Q: What does rev-vdW-DF2//r2SCAN+rVV10 give for the reaction O-H* + MoCl5 → O-MoCl4* + HCl at a full inhibitor layer of acetic acid (bound by AcOH + OH* → C2H3O2* + H2O; 3.4 per nm²), less one molecule per cell, on amorphous SiO2 with 4.1×10¹⁴ OH/cm² (1.45 nm² cell) (remark: not checked against measurements; one patch of a glass that a learned potential made; the slab has a lower form)?
A: The transition-state energy relative to the separated reactants is 0.27 eV, the reaction barrier from the adsorbed state is 1.21 eV, the change in transition-state energy on inhibition, inhibited minus uninhibited, most favourable site on each surface is 0.58 eV, the energy change of reaction from isolated reactants to adsorbed products is -0.33 eV and the ΔE, separated reactants → separated products is -0.12 eV.

Q: What does optB88-vdW//r2SCAN+rVV10 give for the reaction Zr(NMe2)4 → C8H23N4Zr* + H* (by C-H scission, on the surface's metal atoms; Zr(NMe2)4 = tetrakis(dimethylamido)zirconium) at a full inhibitor layer of acetic acid (bound by AcOH → C2H3O2* + ½ H2; 5.6 per nm²) on TiN (100), bare (1.78 nm² cell) (remark: not checked against measurements; from a constrained structure, not a true saddle; its electronic state is in doubt)?
A: The reaction barrier from the adsorbed state is 3.02 eV.

Task: estimate the transition-state theory on optB88-vdW//r2SCAN+rVV10 result for the reaction Ru(EtCp)2 → C14H17Ru* + H* (by C-H scission; Ru(EtCp)2 = bis(ethylcyclopentadienyl)ruthenium) at a full inhibitor layer of pyridine (bound by pyridine → C5H4N* + ½ H2; 4.6 per nm²) on Mo (110), bare (1.54 nm² cell, gas at 10 Pa) (remark: not checked against measurements; assumes that the H is carried off; the inhibitors move aside, over an unknown barrier; with estimated vibrations).
Answer: log10 of the site-normalized net reaction rate in s⁻¹ at 150 °C, with competing channels neglected -12.1, log10 of the site-normalized net reaction rate in s⁻¹ at 250 °C, with competing channels neglected -10.1 and log10 of the site-normalized net reaction rate in s⁻¹ at 350 °C, with competing channels neglected -8.6

Q: What does RPBE give for the Σ13 (431)[-111] symmetric tilt grain boundary in L12 Al3Sc (remark: not checked against measurements)?
A: The grain boundary energy per unit area is 0.965 J/m².